Within hybrid DFT (HSE06), cubic Co4 Rh1 Ta1 (F4̄3m) (remark: doubtful) is found to have an E_f of -0.2 eV/atom.

Within DFT (LDA), orthorhombic Ge1 Ni4 Si1 (Pmn2₁) (remark: doubtful: it includes the strain energy of another functional's geometry) is found to have an E_f of -0.5 eV/atom.